Simulation summary

Formula; Symmetry; Method; Remark; Energy of mixing from Co3Ni5 and Fe3Ni5 in the Cmmm structure [meV/atom]
orthorhombic Co2FeNi5; Cmmm; optB88-vdW; doubtful: it includes the strain energy of another functional's geometry; 3.329